Rb2SrPaSe4 (space group P2/m) by r2SCAN+rVV10 -> minimum Pa–Se interatomic distance 2.85 Å, minimum Sr–Se interatomic distance 3.08 Å, minimum Rb–Se interatomic distance 3.36 Å